K2ThSb2O6 in P-3m1 by r²SCAN+rVV10 → splitting of the top two valence bands 0.15 eV
TaFeAs in F-43m by r2SCAN meta-GGA → splitting of the top two valence bands 0.00 eV
C15H15N3OS in P-1 by r²SCAN+rVV10 → splitting of the top two valence bands 0.00 eV
K2CdPdO4 in P2/m by r2SCAN meta-GGA → splitting of the top two valence bands 0.96 eV
Cd2SiF8 in C2/m by r2SCAN meta-GGA → splitting of the top two valence bands 0.05 eV
RbK3(TeO3)2 in P-3 by r2SCAN meta-GGA → splitting of the top two valence bands 0.21 eV
K2Pt(NO2)4Cl2 in P21/c by r2SCAN meta-GGA → splitting of the top two valence bands 0.00 eV
Ba2Sb2O5 in P21/c by r2SCAN meta-GGA → splitting of the top two valence bands 0.00 eV
LaMgCuP2 in P3m1 by r2SCAN meta-GGA → splitting of the top two valence bands 0.00 eV
In(SeO3)F in P21/m by r2SCAN meta-GGA → splitting of the top two valence bands 0.00 eV
BaMgGeSe4 in P21/m by r²SCAN+rVV10 → splitting of the top two valence bands 0.41 eV
C14H17ClN2 in P-1 by r²SCAN+rVV10 → splitting of the top two valence bands 0.03 eV
Rb3Nd2YO6 in C2/m by r2SCAN meta-GGA → splitting of the top two valence bands 0.00 eV
cubic rubidium germanium iodide by r²SCAN+rVV10 → splitting of the top two valence bands 1.32 eV
C16H11MnN4O3 in P-1 by r²SCAN+rVV10 → splitting of the top two valence bands 0.02 eV
RbNaAuAs in P21/m by r²SCAN+rVV10 → splitting of the top two valence bands 0.01 eV
Pr4B4O11F2 in C2/c by r2SCAN meta-GGA → splitting of the top two valence bands 0.00 eV
rubidium chlorate in R3m by r2SCAN meta-GGA → splitting of the top two valence bands 0.27 eV
Na2BeSnAs2 in P3m1 by r2SCAN meta-GGA → splitting of the top two valence bands 0.00 eV
zinc hydrogen sulfate in P21/c by r2SCAN meta-GGA → splitting of the top two valence bands 0.09 eV
BaNbF7 in P21/m by r2SCAN meta-GGA → splitting of the top two valence bands 0.00 eV
schuetteite (mercuric subsulfate) in P31 by r2SCAN meta-GGA → splitting of the top two valence bands 0.01 eV
Ag2BiO3 in Pnn2 by r2SCAN meta-GGA → splitting of the top two valence bands 0.24 eV
Hf7TiO16 in P-1 by r2SCAN meta-GGA → splitting of the top two valence bands 0.07 eV
FrKNaBi in P-3m1 by r²SCAN+rVV10 → splitting of the top two valence bands 0.00 eV
CaCu2F12 in P-4m2 by r²SCAN+rVV10 → splitting of the top two valence bands 0.00 eV
RbCu2I3 in Pnma by r²SCAN+rVV10 → splitting of the top two valence bands 0.00 eV
RaAt2 in Fm-3m by r²SCAN+rVV10 → splitting of the top two valence bands 0.23 eV
Rb2Pb(OH)6 in R-3 by r2SCAN meta-GGA → splitting of the top two valence bands 0.00 eV
Mg2GaSbN4 in Pmn21 by r2SCAN meta-GGA → splitting of the top two valence bands 0.02 eV
C22H22N6O4 in P-1 by r²SCAN+rVV10 → splitting of the top two valence bands 0.87 eV
Cd2Pt3O8 in R-3m by r2SCAN meta-GGA → splitting of the top two valence bands 0.00 eV